rev-vdW-DF2 gives monoclinic AsFCl2 (Cm) an electron effective mass m* of 0.95 m₀.

MGGAC gives trigonal AcFeO6Br (P312) (at the lattice parameters of AcFeO6I) (remark: doubtful) a max. atomic spin moment ms of 1.790 μB.